Task: estimate the r²SCAN+rVV10 result for cubic rubidium lithium lutetium bromide (Rb<sub>2</sub>LiLuBr<sub>6</sub>) (space group Fm-3m, No. 225).
Answer: occupied Br 4p band center relative to the valence band maximum -1.37 eV

Task: estimate the r²SCAN+U+rVV10 result for NaTl2MnCl5 (space group Cmc21).
Answer: occupied Cl 3p band center relative to the valence band maximum -2.19 eV

Q: What does r²SCAN+rVV10 give for monoclinic cadmium gallium chloride (Cd<sub>3</sub>Ga<sub>2</sub>Cl<sub>8</sub>) (space group C2/m, No. 12)?
A: The occupied Cl 3p band center relative to the valence band maximum is -2.60 eV.

Q: What does r²SCAN+rVV10 give for orthorhombic barium cerium gold selenide (BaCeAuSe<sub>3</sub>) (space group Cmcm, No. 63)?
A: The occupied Au 5d band center relative to the valence band maximum is -4.51 eV, the Se 4p orbital occupancy per atom is 4.8 and the occupied Se 4p band center relative to the valence band maximum is -3.15 eV.

Task: estimate the r²SCAN+rVV10 result for TiCs<sub>2</sub>I<sub>2</sub>Cl<sub>4</sub> (space group I4/mmm).
Answer: occupied Cl 3p band center relative to the valence band maximum -2.56 eV

Q: What does r²SCAN+rVV10 give for monoclinic LuBr<sub>2</sub>Cl (space group C2/m, No. 12)?
A: The occupied Cl 3p band center relative to the valence band maximum is -2.12 eV.

Q: What does r²SCAN+U+rVV10 give for trigonal silver manganese scandium bromide (AgMnScBr<sub>6</sub>) (space group P-31c, No. 163)?
A: The occupied Br 4p band center relative to the valence band maximum is -2.35 eV.

Task: estimate the r2SCAN result for triclinic Ag<sub>8</sub>Sb<sub>5</sub>As<sub>3</sub>S<sub>16</sub> (space group P1, No. 1).
Answer: occupied As 4s band center relative to the valence band maximum -10.71 eV, As 4p orbital occupancy per atom 2.8, S 3p orbital occupancy per atom 4.6 and occupied S 3p band center relative to the valence band maximum -3.19 eV

Task: estimate the r²SCAN+rVV10 result for monoclinic indium tantalum chloride (In<sub>2</sub>Ta<sub>3</sub>Cl<sub>9</sub>) (space group C2/m, No. 12).
Answer: occupied Cl 3p band center relative to the valence band maximum -4.85 eV

Task: estimate the r²SCAN+rVV10 result for orthorhombic potassium lithium tin telluride (K<sub>2</sub>Li<sub>2</sub>SnTe<sub>4</sub>) (space group Fmm2, No. 42).
Answer: occupied Te 5s band center relative to the valence band maximum -10.15 eV, Te 5p orbital occupancy per atom 4.8 and occupied Te 5p band center relative to the valence band maximum -1.43 eV

Q: What does r²SCAN+rVV10 give for cubic rubidium sodium lutetium chloride (Rb<sub>2</sub>NaLuCl<sub>6</sub>) (space group Fm-3m, No. 225)?
A: The occupied Cl 3p band center relative to the valence band maximum is -1.13 eV.

Q: What does r2SCAN give for monoclinic Cu<sub>2</sub>GeS<sub>3</sub>?
A: The occupied S 3p band center relative to the valence band maximum is -4.60 eV.